With r²SCAN+D4, we obtain for As<sub>2</sub>Ca<sub>3</sub>Sr (Immm, #71) a ΔE<sub>mix</sub> vs. I4/mmm Sr<sub>2</sub>As and I4/mmm Ca<sub>2</sub>As of 60.54 meV per atom.